compound  space group  measured  method  result
MgZn2Ga6  C2/c  -  r2SCAN meta-GGA  DOS at the Fermi level 0.27 per eV per atom
CrPt9In2  P4/mmm  -  r2SCAN meta-GGA  size of the In NMR quadrupolar coupling C<sub>Q</sub> 15.1 MHz; position of the highest-frequency peak in the indium NQR spectrum 2.51 MHz
2H-SnS2  P-3m1  band gap = 2.22 eV (CdI2 type, single crystal, 300 K, indirect, allowed transitions, optical absorption)  r²SCAN with spin–orbit coupling  r2SCAN band gap with spin-orbit coupling 1.75 eV
NbWMo  P3m1  -  r2SCAN meta-GGA  ε′(633 nm) -3.0; imaginary dielectric function ε<sub>2</sub>(633 nm) 25
Sc<sub>5</sub>AsS<sub>5</sub>  C2/m  -  r2SCAN meta-GGA  second-order elastic constant C<sub>44</sub> 45.2 GPa; second-order elastic constant C<sub>55</sub> 69.7 GPa; second-order elastic constant C<sub>66</sub> 46.4 GPa; second-order elastic constant C<sub>15</sub> -14.1 GPa; second-order elastic constant C<sub>25</sub> 1.6 GPa; second-order elastic constant C<sub>35</sub> 19.0 GPa
Y<sub>3</sub>CuGa<sub>3</sub>  C2/m  -  r2SCAN meta-GGA  spectral width of the indefinite-permittivity range 0.00 eV; average interband dielectric loss factor ε″ over the 800–2500 nm band 35
NiPdAg  P4/nmm  -  r2SCAN meta-GGA  average Bader volume of Ni 10.8 Å³; average Bader volume of Pd 15.8 Å³; average Bader volume of Ag 16.1 Å³
Sr<sub>2</sub>Zn<sub>6</sub>Sn<sub>3</sub>  P-62m  -  r2SCAN meta-GGA  spectral width of the indefinite-permittivity range 0.07 eV; average interband dielectric loss factor ε″ over the 800–2500 nm band 18